Simulation summary

Calculations on rutile titanium dioxide(001) surface (film 5.9 angstroms in thickness) with PW91 yield a surface energy of 0.97 J/m². In the lab, TiO2 (rutile, P42/mnm) shows a mean surface energy of 2.2 J/m² (anhydrous surface).

With PBE, we obtain for ordered Hf₀.₅Zr₀.₅N(110) surface [P4/mmm] (film 6.8 angstroms in thickness) a surface energy of 1.39 J/m².

With LDA, we obtain for the (100) surface of NiCu6 [C2/m] (4.1 Å film) (remark: doubtful: it includes the strain energy of another functional's geometry) a surface energy of 2.03 J/m².

With LDA, we obtain for AlAsGaN(112̄0) surface [P3m1] (film 7.0 angstroms in thickness) (remark: doubtful: it includes the strain energy of another functional's geometry) a surface energy of 0.27 J/m².